## Nb2WS6 in C2/m
HSE06+D3(BJ) results
N(E) within ~0.4 eV of E_F: 0.225 states/eV per atom

## Hf3Zr3TaN8 in R-3m, No. 166, neutral vacant hafnium site (Va(Hf)), 30-atom supercell, referenced to the pure elements
PBEsol results
formation energy E_f: 4.50 eV

## clausthalite (lead selenide), platinum-for-lead substitution (Pt(Pb)), 1 of 16 replaced
PBEsol results
theoretical HOMO-LUMO gap: 0.000 eV

## HfGe (001) in Fm-3m, No. 225, 10.7 Å thick film
HSE06 results
N(E) within ~0.2 eV of E_F: 0.185 states/eV per atom

## Cd3ZnSe3Te in Cm, (010) surface, 10.7 Å film
r2SCAN+rVV10 results
VBM depth below vacuum: 5.86 eV

## BiSb3As4Se4 in Cm, No. 8
rev-vdW-DF2 results
enthalpy of formation: -0.10 eV per atom

## CdHgSSe (11-20) in P3m1, No. 156, 4.2 Å thick film
HSE06 results
theoretical direct gap E_g,dir: 2.627 eV

## Ni3AuSb8 (0001) in R-3, No. 148, 7.3 Å thick film
HSE06 results
N(E) within ~0.2 eV of E_F: 0.669 states/eV per atom

## SrPt5 in P6/mmm, No. 191, cobalt-for-platinum substitution (Co(Pt)) (6-fold site), 1 of 30 replaced
r²SCAN results
remark: doubtful
total magnetization of the cell: 2.069 μB

## FeCo2S4 in I4_1/amd, No. 141, copper-for-iron substitution (Cu(Fe)), 1 of 4 replaced
r²SCAN results
N(E) within ~0.4 eV of E_F: 0.620 states/eV per atom

## KVCl6 in F-43m, (110) surface, 6.8 Å film
r²SCAN results
specific surface energy: 0.05 J/m²

## BaCa2Mg (110) in P4/mmm, No. 123, 11.1 Å thick film
r²SCAN results
specific surface energy: 0.44 J/m²

## HfMoGa6 in P4/mmm, No. 123, titanium-for-hafnium substitution (Ti(Hf)), 1 of 4 replaced
r²SCAN results
unit-cell edge length a: 3.787 Å
cell length c: 8.708 Å
average distance from the dopant site to its 12 nearest neighbors: 2.806 Å
relative variation of the volume per atom: -1.035 %

## CsCdAs (100) in P4/nmm, No. 129, 9.2 Å thick film
PBEsol results
VBM depth below vacuum: 2.90 eV

## ScFeGe in I4/mmm, No. 139, zinc-for-germanium substitution (Zn(Ge)), 1 of 10 replaced
PBEsol results
unit-cell edge length a: 3.877 Å
cell length c: 12.52 Å
average distance from the dopant site to its 4 nearest neighbors: 2.452 Å
relative variation of the volume per atom: 0.250 %

## Zr5ZnSb3 in P6_3/mcm, No. 193, neutral zinc-on-zirconium antisite (Zn(Zr)) (8-fold site), cell size N_atoms = 36
r²SCAN results
N(E) within ~0.4 eV of E_F: 0.493 states/eV per atom